FeRh6Ru [P4/mmm]; r2SCAN; shortest Rh–Rh distance 2.67 Å; distance between the nearest ruthenium and rhodium atoms 2.67 Å; distance between the nearest iron and rhodium atoms 2.68 Å